DFT results

crystal  space group  functional  remark  formation energy [eV per atom]
AlIn3N3Sb  #8  PBEsol  -  -0.02
ZnBi2F8  C2/m  WC  -  -2.52
BeRb4As2  #166  GAM  doubtful: it includes the strain energy of another functional's geometry  -0.10
AlZr6C  #148  PBEsol  -  -0.30
Ti2Hf2CN3  #25  OFR2  doubtful: it includes the strain energy of another functional's geometry  -1.76
Bi2Mn2Ca  #164  PBEsol  not the ground state  0.13
MoNbAs2  #44  PET-OMat-S (machine-learned potential)  -  -0.42
Ni8LiCu3  P-3m1  PET-OMat-S (machine-learned potential)  -  0.00
In5NP3As  Imm2  LDA  doubtful: it includes the strain energy of another functional's geometry  -0.12
Al2VZr  #123  r2SCAN  -  -0.30
zinc hexafluorostannate  #149  PET-MAD-S 1.6 (machine-learned potential)  -  -2.69
CaSr2Na3AsSb2  #38  HSE06  -  -0.94